Computed values

Formula  Space group  Method  Result
MgNi2Al  Fm-3m  DFT-LDA  DOS near E$_F$ (about ±0.2 eV) 0.527 states/eV per atom; mean Fermi speed 5.965 10⁵ m/s; isotropic shear modulus μ (Hill approximation) 60.92 GPa; aggregate Young's modulus Y (VRH) 160.5 GPa; second-order elastic constant C$_{11}$ 182.8 GPa; second-order elastic constant C$_{12}$ 128.3 GPa
Pt$_2$S$_2$Se$_4$Zr  Cm  rVV10  incompressibility 41 GPa